Q: What does r²SCAN give for Sn3Si2 (Cm)?
A: The unit cell dimension a is 7.481 angstrom, the cell length b is 4.319 angstrom and the unit cell dimension c is 17.99 angstrom.

Q: What does optB88-vdW give for the (110) facet of Zr4CN (No. 109) (8.1 Å thin film) (remark: doubtful: it includes the strain energy of another functional's geometry)?
A: The E_surf is 2.39 J/m^2.

Task: estimate the HISS result for Zr_{Al} (6-fold site) in delta-Al3Ni2 (No. 164) (substituted fraction x = 1/18).
Answer: mean density of states in a window of roughly ±0.4 eV centred on E_F 0.232 states/eV per atom

Q: What does r2SCAN+SOC give for Ca3RhCu (No. 59)?
A: The volume per atom is 25.4 Å3/atom.

Q: What does LDA give for the (100) surface of Ru2Co3 (C2/m) (10.9 Å film) (remark: doubtful)?
A: The electron work function is 5.07 eV.

Task: estimate the r2SCAN+rVV10 result for Mn4GeS8 (F-43m) (remark: doubtful: it includes the strain energy of another functional's geometry).
Answer: formation energy per atom -0.82 eV/atom

Q: What does vdW-DF-cx give for Ca6ZrSe8 (Fm-3m)?
A: The calculated widest DOS gap near the Fermi level E_F is 1.628 eV and the calculated energy of the lowest unoccupied state relative to the highest occupied state is 1.628 eV.

Task: estimate the PBEsol result for CuCrO4 (copper(II) chromate) (No. 63).
Answer: formation energy per atom -1.37 eV/atom

Task: estimate the r2SCAN+SOC result for Ti_{Y} in YNi3Zn2 (No. 65) (substituted fraction x = 1/6).
Answer: mean density of states in a window of roughly ±0.4 eV centred on E_F 0.638 states/eV per atom

Q: What does r²SCAN give for Sc2PBi (R-3m)?
A: The mean density of states in a window of roughly ±0.4 eV centred on E_F is 0.331 states/eV per atom.

Q: What does r2SCAN+rVV10 give for the (001) surface of Ni2SeTe2 (P-1) (19.9 Å film)?
A: The mean density of states in a window of roughly ±0.2 eV centred on E_F is 0.649 states/eV per atom.

Q: What does HISS give for the (100) facet of Ti2RuB2 (No. 127) (5.8 Å thin film)?
A: The mean density of states in a window of roughly ±0.2 eV centred on E_F is 0.380 states/eV per atom.

Q: What does PBEsol give for Pd substituting for Li (site 3 of 4) in Li4CuCl5 (R3m) (1 in 16)?
A: The net spin magnetisation per cell is 1 Bohr magnetons and the maximum atom-resolved spin moment is 0.434 Bohr magnetons.

Task: estimate the r2SCAN+SOC result for a sheet of ZrTe3 (P21/m) (1 layer) (remark: doubtful).
Answer: electron work function 4.92 eV

Q: What does PBEsol give for the (11-20) facet of V4AuCuC2 (No. 187) (7.2 Å thin film)?
A: The electron work function is 4.15 eV.

Task: estimate the optB86b-vdW result for Ti2NbPd (No. 123).
Answer: mean density of states in a window of roughly ±0.2 eV centred on E_F 0.879 states/eV per atom and mean magnitude of the group velocity on the Fermi surface 3.578 10⁵ m/s

Task: estimate the SevenNet-l3i5 (machine-learned potential) result for ZrCo4Ge6 (No. 121).
Answer: arithmetic mean of the Voigt and Reuss shear moduli 37.22 GPa, E_Hill 101.2 GPa, second-order elastic constant C11 170.5 GPa, second-order elastic constant C12 86.33 GPa, second-order elastic constant C13 93.16 GPa and second-order elastic constant C33 206.4 GPa

Q: What does r2SCAN+rVV10 give for RhNi4Al5 (No. 123)?
A: The mean density of states in a window of roughly ±0.2 eV centred on E_F is 0.376 states/eV per atom.

Q: What does r²SCAN give for the (100) surface of MgLa2 (Cmcm) (5.7 Å film)?
A: The average nearest-neighbour interatomic distance is 3.439 angstrom, the slab thickness between the outermost nuclei is 3.982 angstrom and the min. internuclear distance is 3.421 angstrom.

Task: estimate the HSEsol result for CaNi2Zn3 (No. 191) (remark: doubtful).
Answer: mean density of states in a window of roughly ±0.4 eV centred on E_F 0.353 states/eV per atom

Task: estimate the r2SCAN+D4+SOC result for the (100) surface of CuClI (P-1) (8.1 Å film).
Answer: electron work function 6.27 eV

Task: estimate the vdW-DF2 result for the (101) facet of Ir3Si (No. 140) (10.9 Å thin film) (remark: doubtful: it includes the strain energy of another functional's geometry).
Answer: E_surf 1.73 J/m^2

Task: estimate the PBEsol+SOC result for CoOsF6 (No. 148) (remark: doubtful: the moment doesn't fit the electron count, so bands are partly filled on this k-mesh).
Answer: maximum atom-resolved spin moment 2.600 Bohr magnetons and max. abs. orbital moment on a single atom 0.193 Bohr magnetons

Q: What does PBEsol give for the (001) facet of ZrTiAg (No. 129) (9.3 Å thin film)?
A: The calculated energy gap is 0.00 eV.

Q: What does HSEsol give for the (001) facet of Hg3ZrSe2Br6 (No. 14) (20.3 Å thin film)?
A: The calculated energy gap is 2.26 eV.

Task: estimate the r²SCAN result for Cl substituting for O (site 1 of 2) in Ba2SrFeO6 (I4/m) (1 in 24).
Answer: mean density of states in a window of roughly ±0.4 eV centred on E_F 0.303 states/eV per atom, near-E_F spin polarization -84.00 %, net spin magnetisation per cell 15 Bohr magnetons and maximum atom-resolved spin moment 2.458 Bohr magnetons

Q: What does PBEsol+DMFT give for Ga_{Ge} in CuInGeO4 (No. 9) (substituted fraction x = 1/4)?
A: The maximum long-time d-shell magnetic moment in the paramagnetic phase is 0.000 Bohr magnetons and the max. instantaneous d moment is 0.233 Bohr magnetons.

Task: estimate the MS-PBEl result for Sb_{Te} in 1T-platinum ditelluride (substituted fraction x = 1/18).
Answer: mean density of states in a window of roughly ±0.4 eV centred on E_F 0.365 states/eV per atom

Q: What does MS1 give for the (100) facet of orthogersdorffite (nickel arsenic sulfide) (11.2 Å thin film)?
A: The electron work function is 5.03 eV.

Task: estimate the PBE0 result for AuAlTe2 (I-42d).
Answer: volume per atom 29.9 Å3/atom

Task: estimate the HSE06 result for MgZn3Sn2SO7 (No. 8) (intermediate pair).
Answer: unit cell dimension a 10.80 angstrom, cell length b 6.306 angstrom, unit cell dimension c 11.11 angstrom and shortest S···S pair distance d_min 3.995 angstrom

Q: What does r²SCAN give for the (100) facet of Mn4RhCo3 (No. 139) (10.1 Å thin film)?
A: The electron work function is 4.31 eV.